Al(C2H5)2(hfac) adsorbed on Al/Cu-terminated η2-CuAl(001) (axes b < c < a), hfac: hexafluoroacetylacetonate by r2SCAN+rVV10//rev-vdW-DF2 (remark: the same calculation in rev-vdW-DF2 missed its lab check on binding energies) → harmonic free energy of adsorption at 10 Pa and 200 °C -1.54 eV, harmonic free energy of adsorption at 10 Pa and 300 °C -1.21 eV, harmonic free energy of adsorption at 10 Pa and 400 °C -0.88 eV
Hf(CH3O)(MeCp)2(CH3) adsorbed on Si-terminated HfSi(210) (axes b < c < a) by rev-vdW-DF2 (remark: this method missed its lab check on binding energies) → harmonic free energy of adsorption at 10 Pa and 200 °C -0.15 eV, harmonic free energy of adsorption at 10 Pa and 300 °C 0.20 eV, harmonic free energy of adsorption at 10 Pa and 400 °C 0.55 eV
cyclo-CH$_2$CH$_2$CH$_2$CHCH_ads at the Ir(100) surface by RPBE//rev-vdW-DF2 (remark: the same calculation in rev-vdW-DF2 missed its lab check on binding energies) → harmonic free energy of adsorption at 10 Pa and 200 °C 0.77 eV, harmonic free energy of adsorption at 10 Pa and 300 °C 1.05 eV, harmonic free energy of adsorption at 10 Pa and 400 °C 1.32 eV
Al(CH3CH(CH2)CH3)2(Me-amd) adsorbed on Al-terminated NiAl(100), Me-amd: N,N'-dimethylacetamidinate by r2SCAN+rVV10//rev-vdW-DF2 (remark: the same calculation in rev-vdW-DF2 missed its lab check on binding energies; some starts fell apart, so it may be short-lived) → harmonic free energy of adsorption at 10 Pa and 200 °C -1.60 eV, harmonic free energy of adsorption at 10 Pa and 300 °C -1.23 eV, harmonic free energy of adsorption at 10 Pa and 400 °C -0.86 eV